DFT results

As on Ga's site with added H near the interface of Al2O3 on cation-terminated In0.5Ga0.5As(001), in the In0.5Ga0.5As layer, 9.3 Å from its lower cation-terminated (001) boundary with Al2O3 (interface 2) | TASK (remark: one site in one model; the passivant doesn't stay bonded at the defect; the same calculation in HSE06 missed its lab check) | transition level above valence band of In0.5Ga0.5As (+1/-1): 0.62 eV